{"formula": "Ga-Zn-O in the amorphous phase (Ga:Zn at. ratio 1:5)", "case": "Zn atom (bonded to 4 O; 3.23 Å from the defect) at an O vacancy with one H 2.3 Å away (charge -1; as H on metal; the missing O was bonded to 2 Ga and 1 Zn; the metals nearest to the vacant site are Ga at 1.6 Å, Ga at 1.8 Å, Zn at 2.5 Å, Zn at 2.9 Å and Zn at 3.3 Å)", "xc": "r²SCAN", "remark": "not checked against measurements; a learned potential made the glass; metals trap two of the electrons, and in HSE06 such forms are almost never as stable as charge +1; without the cell's charged background, about 0.2 eV higher per unit of positive charge; with the core hole its sign may differ", "initial-state Zn 1s core-level shift (CLS) from the mean Zn binding energy in the defect-free film [eV]": -0.43, "defect-induced initial-state shift in the Zn 1s binding energy of the same atom [eV]": 0.00}
{"formula": "Ga-Zn-O in the amorphous phase (Ga:Zn at. ratio 2:1)", "case": "Zn atom (bonded to 4 O; 3.58 Å from the defect) at an O vacancy (charge +2; the missing O was bonded to 3 Ga; nearest metals Ga at 2.5 Å, Ga at 3.3 Å, Zn at 3.3 Å, Zn at 3.4 Å and Ga at 3.5 Å)", "xc": "r²SCAN", "remark": "not checked against measurements; a learned potential made the glass; includes a lasting rearrangement of the glass; without the cell's charged background, about 0.2 eV higher per unit of positive charge; with the core hole its sign may differ", "initial-state Zn 1s core-level shift (CLS) from the mean Zn binding energy in the defect-free film [eV]": 0.11, "defect-induced initial-state shift in the Zn 1s binding energy of the same atom [eV]": 0.28}
{"formula": "amorphous oxide with a metal composition of In:Ga:Zn = 2:1:2", "case": "Zn atom (bonded to 4 O; 2.55 Å from the defect) at interstitial H (charge +1; as a hydroxyl; nearest metals Zn at 2.5 Å, Ga at 2.5 Å, Zn at 2.5 Å, In at 2.7 Å and In at 2.7 Å)", "xc": "r²SCAN", "remark": "not checked against measurements; a learned potential made the glass; includes a lasting rearrangement of the glass; without the cell's charged background, about 0.2 eV higher per unit of positive charge; with the core hole its sign may differ", "initial-state Zn 1s core-level shift (CLS) from the mean Zn binding energy in the defect-free film [eV]": -0.30, "defect-induced initial-state shift in the Zn 1s binding energy of the same atom [eV]": -0.09}
{"formula": "In-Zn-O in the amorphous phase (In:Zn at. ratio 2:1)", "case": "Zn atom (bonded to 4 O; 2.66 Å from the defect) at interstitial H (charge +1; as a hydroxyl; nearest metals Zn at 2.5 Å, In at 2.6 Å, In at 2.6 Å, Zn at 2.7 Å and In at 2.8 Å)", "xc": "r²SCAN", "remark": "not checked against measurements; a learned potential made the glass; without the cell's charged background, about 0.2 eV higher per unit of positive charge; with the core hole its sign may differ", "initial-state Zn 1s core-level shift (CLS) from the mean Zn binding energy in the defect-free film [eV]": 0.01, "defect-induced initial-state shift in the Zn 1s binding energy of the same atom [eV]": 0.21}
{"formula": "Ga-Zn-O in the amorphous phase (Ga:Zn at. ratio 1:2)", "case": "Zn atom (bonded to 5 O; to 4 O without the defect; 3.94 Å from the defect) at an O vacancy (charge +2; the missing O was bonded to 1 Ga and 2 Zn; nearest metals Zn at 2.4 Å, Ga at 2.4 Å, Zn at 3.0 Å, Zn at 3.2 Å and Zn at 3.5 Å)", "xc": "r²SCAN", "remark": "not checked against measurements; a learned potential made the glass; without the cell's charged background, about 0.2 eV higher per unit of positive charge; with the core hole its sign may differ", "initial-state Zn 1s core-level shift (CLS) from the mean Zn binding energy in the defect-free film [eV]": 0.23, "defect-induced initial-state shift in the Zn 1s binding energy of the same atom [eV]": -0.24}
{"formula": "amorphous oxide with a metal composition of In:Ga:Zn = 1:1:4", "case": "Zn atom (bonded to 4 O and 1 H; to 5 O without the defect; 1.69 Å from the defect) at an O vacancy holding one H (charge -1; as H on metal; the missing O was bonded to 1 Ga and 2 Zn; nearest metals Ga at 1.6 Å, Zn at 1.7 Å, Zn at 2.3 Å, Zn at 3.1 Å and Zn at 3.2 Å)", "xc": "r²SCAN", "remark": "not checked against measurements; a learned potential made the glass; metals trap two of the electrons, and in HSE06 such forms are almost never as stable as charge +1; without the cell's charged background, about 0.2 eV higher per unit of positive charge; with the core hole its sign may differ", "initial-state Zn 1s core-level shift (CLS) from the mean Zn binding energy in the defect-free film [eV]": 0.43, "defect-induced initial-state shift in the Zn 1s binding energy of the same atom [eV]": 0.29}
{"formula": "amorphous In-Zn oxide (In:Zn = 1:5)", "case": "Zn atom (with a share of the trapped electrons; neighbours O at 1.95, 2.04 and 2.06 Å; nearest metal Zn at 2.46 Å; 1.81 Å from the defect) at an O vacancy (charge 0; the missing O was bonded to 4 Zn; nearest metals Zn at 1.7 Å, Zn at 1.7 Å, Zn at 1.8 Å, Zn at 2.4 Å and Zn at 3.2 Å)", "xc": "r²SCAN", "remark": "not checked against measurements; a learned potential made the glass; with the core hole its sign may differ", "initial-state Zn 1s core-level shift (CLS) from the mean Zn binding energy in the defect-free film [eV]": 0.96, "defect-induced initial-state shift in the Zn 1s binding energy of the same atom [eV]": 0.70}
{"formula": "amorphous oxide with a metal composition of In:Ga:Zn = 1:3:6", "case": "Zn atom (bonded to 3 O; to 4 O without the defect; 2.99 Å from the defect) at an O vacancy holding two H (charge +2; as one H on metal and a hydroxyl; the missing O was bonded to 3 In and 1 Zn; nearest metals In at 2.2 Å, In at 2.4 Å, Zn at 2.5 Å, In at 3.1 Å and In at 3.2 Å)", "xc": "r²SCAN", "remark": "not checked against measurements; a learned potential made the glass; without the cell's charged background, about 0.2 eV higher per unit of positive charge; with the core hole its sign may differ", "initial-state Zn 1s core-level shift (CLS) from the mean Zn binding energy in the defect-free film [eV]": 0.70, "defect-induced initial-state shift in the Zn 1s binding energy of the same atom [eV]": 0.36}
{"formula": "amorphous oxide with a metal composition of In:Ga:Zn = 1:1:2", "case": "Zn atom (bonded to 4 O; 3.89 Å from the defect) at interstitial H (charge -1; as a hydroxyl; nearest metals Zn at 2.4 Å, In at 2.6 Å, In at 2.7 Å, Ga at 2.9 Å and Zn at 2.9 Å)", "xc": "r²SCAN", "remark": "not checked against measurements; a learned potential made the glass; it may ionize in a larger cell; metals trap two of the electrons, and in HSE06 such forms are almost never as stable as charge +1; includes a lasting rearrangement of the glass; without the cell's charged background, about 0.2 eV higher per unit of positive charge; with the core hole its sign may differ", "initial-state Zn 1s core-level shift (CLS) from the mean Zn binding energy in the defect-free film [eV]": 0.05, "defect-induced initial-state shift in the Zn 1s binding energy of the same atom [eV]": 0.05}
{"formula": "Ga-Zn-O in the amorphous phase (Ga:Zn at. ratio 1:1)", "case": "Zn atom (bonded to 4 O; 3.88 Å from the defect) at an O vacancy with one H 3.9 Å away (charge -1; as H on metal; the missing O was bonded to 3 Ga; the metals nearest to the vacant site are Ga at 1.3 Å, Ga at 1.5 Å, Zn at 1.8 Å, Zn at 3.2 Å and Zn at 3.3 Å)", "xc": "r²SCAN", "remark": "not checked against measurements; a learned potential made the glass; metals trap two of the electrons; without the cell's charged background, about 0.2 eV higher per unit of positive charge; with the core hole its sign may differ", "initial-state Zn 1s core-level shift (CLS) from the mean Zn binding energy in the defect-free film [eV]": -0.01, "defect-induced initial-state shift in the Zn 1s binding energy of the same atom [eV]": -0.17}
{"formula": "amorphous oxide with a metal composition of In:Ga:Zn = 1:3:2", "case": "Zn atom (bonded to 4 O; 3.99 Å from the defect) at an O vacancy (charge 0; the missing O was bonded to 1 In, 1 Ga and 2 Zn; nearest metals In at 1.5 Å, Zn at 1.8 Å, Ga at 2.0 Å, Zn at 2.5 Å and Ga at 3.6 Å)", "xc": "r²SCAN", "remark": "not checked against measurements; a learned potential made the glass; with the core hole its sign may differ", "initial-state Zn 1s core-level shift (CLS) from the mean Zn binding energy in the defect-free film [eV]": -0.48, "defect-induced initial-state shift in the Zn 1s binding energy of the same atom [eV]": -0.02}
{"formula": "amorphous In-Zn oxide (In:Zn = 1:3)", "case": "Zn atom (bonded to 4 O; 3.54 Å from the defect) at an O vacancy holding one H (charge -1; as H on metal; the missing O was bonded to 1 In and 3 Zn; nearest metals Zn at 1.3 Å, In at 2.0 Å, Zn at 2.1 Å, Zn at 2.3 Å and Zn at 3.1 Å)", "xc": "r²SCAN", "remark": "not checked against measurements; a learned potential made the glass; it may ionize in a larger cell; metals trap two of the electrons, and in HSE06 such forms are almost never as stable as charge +1; without the cell's charged background, about 0.2 eV higher per unit of positive charge; with the core hole its sign may differ", "initial-state Zn 1s core-level shift (CLS) from the mean Zn binding energy in the defect-free film [eV]": -0.10, "defect-induced initial-state shift in the Zn 1s binding energy of the same atom [eV]": 0.04}
{"formula": "amorphous In-Ga-Zn oxide (In:Ga:Zn = 1:4:1)", "case": "Zn atom (bonded to 4 O; 2.31 Å from the defect) at an O vacancy (charge 0; the missing O was bonded to 1 In, 1 Ga and 1 Zn; nearest metals In at 2.3 Å, Zn at 2.3 Å, Ga at 2.6 Å, Ga at 2.6 Å and Zn at 3.2 Å)", "xc": "r²SCAN", "remark": "not checked against measurements; a learned potential made the glass; it may ionize in a larger cell; includes a lasting rearrangement of the glass; with the core hole its sign may differ", "initial-state Zn 1s core-level shift (CLS) from the mean Zn binding energy in the defect-free film [eV]": 0.09, "defect-induced initial-state shift in the Zn 1s binding energy of the same atom [eV]": -0.41}
{"formula": "amorphous In-Ga-Zn oxide (In:Ga:Zn = 2:1:3)", "case": "Zn atom (bonded to 4 O; 2.83 Å from the defect) at an O vacancy (charge +2; the missing O was bonded to 3 In and 1 Zn; nearest metals In at 2.3 Å, In at 2.3 Å, In at 2.4 Å, Zn at 2.8 Å and Zn at 3.3 Å)", "xc": "r²SCAN", "remark": "not checked against measurements; a learned potential made the glass; without the cell's charged background, about 0.2 eV higher per unit of positive charge; with the core hole its sign may differ", "initial-state Zn 1s core-level shift (CLS) from the mean Zn binding energy in the defect-free film [eV]": 0.25, "defect-induced initial-state shift in the Zn 1s binding energy of the same atom [eV]": 0.27}
{"formula": "amorphous oxide with a metal composition of In:Ga:Zn = 5:1:6", "case": "Zn atom (bonded to 4 O; 3.68 Å from the defect) at an O vacancy (charge +2; the missing O was bonded to 1 In, 1 Ga and 2 Zn; nearest metals Zn at 1.9 Å, Zn at 2.2 Å, Ga at 2.4 Å, In at 2.6 Å and Zn at 3.1 Å)", "xc": "r²SCAN", "remark": "not checked against measurements; a learned potential made the glass; without the cell's charged background, about 0.2 eV higher per unit of positive charge; with the core hole its sign may differ", "initial-state Zn 1s core-level shift (CLS) from the mean Zn binding energy in the defect-free film [eV]": 0.00, "defect-induced initial-state shift in the Zn 1s binding energy of the same atom [eV]": -0.20}
{"formula": "amorphous oxide with a metal composition of In:Ga:Zn = 2:3:1", "case": "Zn atom (bonded to 4 O; 3.60 Å from the defect) at an O vacancy (charge 0; the missing O was bonded to 3 In; nearest metals In at 1.8 Å, In at 2.0 Å, In at 2.5 Å, Zn at 3.4 Å and Ga at 3.5 Å)", "xc": "r²SCAN", "remark": "not checked against measurements; a learned potential made the glass; with the core hole its sign may differ", "initial-state Zn 1s core-level shift (CLS) from the mean Zn binding energy in the defect-free film [eV]": 0.07, "defect-induced initial-state shift in the Zn 1s binding energy of the same atom [eV]": 0.04}
{"formula": "InGaZnO4 (amorphous)", "case": "Zn atom (bonded to 4 O; 3.09 Å from the defect) at an O vacancy with one H 2.4 Å away (charge -1; as H on metal; the missing O was bonded to 3 In and 1 Ga; the metals nearest to the vacant site are Ga at 1.4 Å, In at 1.9 Å, In at 2.1 Å, In at 2.5 Å and Ga at 3.4 Å)", "xc": "r²SCAN", "remark": "not checked against measurements; a learned potential made the glass; it may ionize in a larger cell; metals trap two of the electrons, and in HSE06 such forms are almost never as stable as charge +1; without the cell's charged background, about 0.2 eV higher per unit of positive charge; with the core hole its sign may differ", "initial-state Zn 1s core-level shift (CLS) from the mean Zn binding energy in the defect-free film [eV]": -0.04, "defect-induced initial-state shift in the Zn 1s binding energy of the same atom [eV]": 0.06}
{"formula": "In-Zn-O in the amorphous phase (In:Zn at. ratio 1:2)", "case": "Zn atom (bonded to 4 O; 3.77 Å from the defect) at an O vacancy with two H 4.1 and 4.2 Å away (charge 0; as two H on metals; the missing O was bonded to 4 In; the metals nearest to the vacant site are In at 2.3 Å, In at 2.6 Å, In at 2.6 Å, In at 2.8 Å and Zn at 3.0 Å)", "xc": "r²SCAN", "remark": "not checked against measurements; a learned potential made the glass; with the core hole its sign may differ", "initial-state Zn 1s core-level shift (CLS) from the mean Zn binding energy in the defect-free film [eV]": -0.32, "defect-induced initial-state shift in the Zn 1s binding energy of the same atom [eV]": -0.02}
{"formula": "amorphous In-Ga-Zn oxide (In:Ga:Zn = 3:1:1)", "case": "Zn atom (bonded to 5 O; 3.82 Å from the defect) at an O vacancy (charge +2; the missing O was bonded to 2 In and 2 Zn; nearest metals In at 2.0 Å, In at 2.2 Å, Zn at 2.6 Å, Zn at 2.9 Å and Zn at 3.1 Å)", "xc": "r²SCAN", "remark": "not checked against measurements; a learned potential made the glass; includes a lasting rearrangement of the glass; without the cell's charged background, about 0.2 eV higher per unit of positive charge; with the core hole its sign may differ", "initial-state Zn 1s core-level shift (CLS) from the mean Zn binding energy in the defect-free film [eV]": -0.22, "defect-induced initial-state shift in the Zn 1s binding energy of the same atom [eV]": 0.14}
{"formula": "amorphous oxide with a metal composition of In:Ga:Zn = 1:2:1", "case": "Zn atom (with a share of the trapped electrons; neighbours O at 2.02, 2.06 and 2.14 Å; nearest metal In at 2.59 Å; 3.03 Å from the defect) at an O vacancy holding one H (charge -1; as H on metal; the missing O was bonded to 1 In, 1 Ga and 1 Zn; nearest metals Ga at 1.8 Å, Zn at 2.1 Å, In at 2.6 Å, Zn at 3.0 Å and Ga at 3.2 Å)", "xc": "r²SCAN", "remark": "not checked against measurements; a learned potential made the glass; it may ionize in a larger cell; metals trap two of the electrons, and in HSE06 such forms are almost never as stable as charge +1; without the cell's charged background, about 0.2 eV higher per unit of positive charge; with the core hole its sign may differ", "initial-state Zn 1s core-level shift (CLS) from the mean Zn binding energy in the defect-free film [eV]": 0.45, "defect-induced initial-state shift in the Zn 1s binding energy of the same atom [eV]": -0.27}